Computed values

1. strontium palladium arsenide (Sr<sub>3</sub>Pd<sub>2</sub>As<sub>2</sub>) [Immm, orthorhombic]: the learned potential PET-MAD energy above the crystal of the most stable alternative structure found, with both relaxed and evaluated by a machine-learned potential -11 meV per atom
2. K2Si4O9 [P-3]: the learned potential PET-MAD energy above the crystal of the most stable alternative structure found, with both relaxed and evaluated by a machine-learned potential 32 meV per atom
3. Ba-Pd-Ga compound BaPdGa [P2<sub>1</sub>3, cubic]: the learned potential PET-MAD energy above the crystal of the most stable alternative structure found, with both relaxed and evaluated by a machine-learned potential 71 meV per atom